First-principles data

| Formula | Symmetry | System | Theory | Remark | Result | lab value |
|---|---|---|---|---|---|---|
| TaCu2Al3 | P4mm, tetragonal | - | PBEsol | without LO-TO splitting | highest-frequency Γ mode without LO–TO splitting 304 1/cm | - |
| Sc2YAl2N5 | R3m, rhombohedral | - | HSE06 | - | average electron effective mass 0.34 mₑ | - |
| Zr3CN2 | P-3m1, trigonal | - | mBEEF | doubtful: it includes the strain energy of another functional's geometry | formation enthalpy -1.61 eV atom⁻¹ | - |
| Ca2PtO4 | Pbam, orthorhombic | - | HSE06 | - | lattice parameter along the a axis 5.719 Å; unit-cell edge length b 9.544 Å; c-axis lattice parameter 3.205 Å; calculated density 6.441 g cm⁻³; average nearest-neighbor distance 2.108 Å | - |
| NaCuF2 | P6_3/mmc, hexagonal | - | r²SCAN | - | formation enthalpy -1.96 eV atom⁻¹ | - |
| PrTeF | P4/nmm, tetragonal | - | PBEsol | - | calculated density 7.354 g cm⁻³; average nearest-neighbor distance 2.758 Å; lattice parameter along the a axis 4.141 Å; c-axis lattice parameter 7.570 Å; average Te-site bond length (13 nearest neighbors) 3.403 Å | - |
| Al4NSb3 | I-42m | +4.5% uniaxial strain along [110], other dimensions held | PBEsol | without LO-TO splitting | highest-frequency Γ mode without LO–TO splitting 529 1/cm | - |
| PdNiAgIn2 | P3m1, trigonal | pressure: 4 GPa | r²SCAN | - | ΔV/V0 -3.279 % | - |
| kesterite Ag2ZnSiS4 | - | - | r²SCAN | - | formation enthalpy -0.63 eV atom⁻¹ | - |
| NiCo3 | Pmmm, orthorhombic | - | MACE-MPA-0 (machine-learned potential) | - | volume per atom 10.9 Å³ per atom | - |
| LiNbO3-type ZnSnO3 | - | [1-100] axis strained by +4.5%, remaining dimensions unchanged | HSE06 | - | theoretical direct gap Eg,dir 2.720 eV | unstrained ZnSnO3 (R3c): band gap = 3.4 eV |
| TlNO3 | R3m, rhombohedral | - | optB86b-vdW | doubtful: it relaxed to a cell whose proportions differ from the given one's by over 8% | formation enthalpy -0.69 eV atom⁻¹ | TlNO3 (Pnma): formation enthalpy = -0.5031 eV/atom (298 K) |
| Rb2In2As2O | C2/m | - | PBEsol | doubtful | orientationally averaged effective hole mass (harmonic average) 0.321 mₑ | - |
| AlSiCN | P3m1, trigonal | under biaxial strain of +2.4% in the (0001) plane | LDA | without LO-TO splitting | highest-frequency Γ mode without LO–TO splitting 766 1/cm | - |
| Cu2SnCl6 | R3, rhombohedral | - | PET-OMAD-S+D3(BJ) (machine-learned potential) | - | volume per atom 21.4 Å³ per atom | - |
| WVSi2C4 | P3m1, trigonal | - | PBEsol | - | bulk modulus 228 GPa | - |
| WV2B6 | P6/mmm, hexagonal | - | PET-OMAD-S (machine-learned potential) | - | volume per atom 8.0 Å³ per atom | - |
| VMoN | Imma, orthorhombic | - | GAM | - | volume per atom 11.2 Å³ per atom | - |
| TaNb2CN2 | Cm, monoclinic | - | HSE06 | - | theoretical bandgap 0.00 eV | - |
| Mg3ZnO4 | R-3m, rhombohedral | - | r²SCAN | - | theoretical direct gap Eg,dir 4.141 eV | - |
| Ca2MgNBi | P4/mmm, tetragonal | - | LDA | - | lowest optical-branch frequency at the BZ center (negative for an imaginary mode) 89.91 1/cm | - |
| ZrSnSe4 | P2/m, monoclinic | - | r2SCAN+D3(BJ) | - | lowest optical-branch frequency at the BZ center (negative for an imaginary mode) 36.15 1/cm | - |
| MgCdSe2 | R3m | - | PBEsol | without LO-TO splitting | highest-frequency Γ mode without LO–TO splitting 279 1/cm | - |
| WZ AlAs | - | uniaxial strain ε = -1.2% along [0001] | GFN1-xTB (tight binding) | - | ΔE vs. the undeformed cell 1.147 meV/atom; uniaxial tensile stress (negative in compression) -1.414 GPa | - |
| Pd4NiAu | P4/mmm | - | HSE06 | doubtful | magnetic moment per atom 0.33 Bohr magnetons per atom | - |
| BaCrF6 | R-3m, rhombohedral | under biaxial strain of +1% in the (0001) plane, other dimensions fixed | LDA | - | density of states within about 0.2 eV of the Fermi energy 0.930 states/eV per atom; spin polarization near EF 100 %; maximum spin magnetic moment on a single atom 1.858 Bohr magnetons | - |
| ScSbO4 | Cmmm | - | PBEsol | - | formation enthalpy -2.45 eV atom⁻¹ | - |
| Sr3Ga3Ge2SbO14 | P321 | +3% biaxial strain in the (0001) plane | PBEsol+D3(BJ) | - | theoretical bandgap 2.99 eV | - |
| Zr2RuGe | P2_1/m, monoclinic | - | HSE06 | - | lowest optical-branch frequency at the BZ center (negative for an imaginary mode) 75.28 1/cm | - |
| TiMoS4 | R3m | -2.4% uniaxial strain along [1-100] | r2SCAN+SOC | - | density of states within about 0.2 eV of the Fermi energy 0.227 states/eV per atom | - |
| Sr6Ag3AlSn2 | C2, monoclinic | uniaxial strain ε = -1% along [001] | SevenNet-0 (machine-learned potential) | - | volume per atom 34.3 Å³ per atom | - |
| BaCa3Zn2 | P4mm, tetragonal | - | r²SCAN | without LO-TO splitting | highest-frequency Γ mode without LO–TO splitting 170 1/cm | - |